Calculated properties

We ran r²SCAN + spin-orbit coupling on paracelsian (barium aluminum silicate) and found that its valence spin splitting is 0.00 meV, its valence spin splitting coefficient α is 0.00 eV Å, its conduction spin splitting is 0.00 meV and its conduction spin splitting coefficient α is 0.00 eV Å.
When tetragonal SrPtSnSi2 (I4mm) is calculated with r2SCAN meta-GGA, the unscreened plasma energy of free electrons is 4.85 eV, the least unscreened plasma energy over polarisations is 3.92 eV, the lowest plasmon is 14.93 eV, the sunlight absorbed by an opaque piece is 43 %, the daylight through a 10 nm film is 29 % and the width of hyperbolic range is 0.00 eV.
When rhombohedral SnVS2 (R-3m) is calculated with r2SCAN meta-GGA, the shear modulus is 25.8 GPa, the Young's modulus is 68.1 GPa, the Poisson ratio is 0.32, the density is 4.70 g/cm³, the hydrostatic bulk modulus is 59.9 GPa and the universal anisotropy index is 2.2.
When cubic CaY2O4 (Fd-3m) is calculated with HSE06 hybrid DFT, the calculated least direct gap is 5.92 eV and the calculated band gap with spin-orbit coupling is 5.80 eV.
When tetragonal Ta4FeCo (I422) is calculated with r2SCAN meta-GGA (remark: metallic, and in good metals electrons carry most of the heat), the bulk over shear modulus is 2.96, the longitudinal sound speed is 4.56 km/s, the transverse sound speed is 2.20 km/s, the mean sound speed is 2.48 km/s, the Debye temperature is 295 K and the minimum lattice thermal conductivity is 0.80 W/(m K).
We ran r2SCAN meta-GGA on orthorhombic Ti4BN2 (Cmcm) (remark: metallic, and in good metals electrons carry most of the heat) and found that its electronic thermal conductivity by Wiedemann Franz at 300 K is 19 W/(m K), its bulk over shear modulus is 1.58, its longitudinal sound speed is 9.28 km/s, its transverse sound speed is 5.44 km/s, its mean sound speed is 6.03 km/s, its Debye temperature is 808 K and its minimum lattice thermal conductivity is 2.3 W/(m K).
We ran r2SCAN meta-GGA on triclinic ordered Cs0.5Li3.5P2O7 (P-1) and found that its energy above hull is 1 meV/atom, its cohesive energy is 5.04 eV/atom and its density is 2.81 g/cm³.
When monoclinic CuSeO3 (copper(II) selenite) (C2/m) is calculated with r²SCAN + spin-orbit coupling, the orbital moments (spins along b, Cu) is 0.028 μB and the orbital moments (spins along [−0.19 0 1], Cu) is 0.028 μB.